| Crystal | System | Method | Remark | Result |
|---|---|---|---|---|
| wurtzite GaN with Dy on 4.17% of the cation sites | stress-free, one quasi-random Ga46Dy2N48 cell | DFT (r2SCAN) | not checked against measurements | lattice constant a 3.209 Å; lattice constant c 5.211 Å |
| the reaction MoBr2* → MoBr* + Br* on Mo(110) | - | rev-vdW-DF2 | this method missed its lab check; the barrier may be too low, as DFT didn't follow the whole path | activation barrier from the adsorbed reactant 0.23 eV |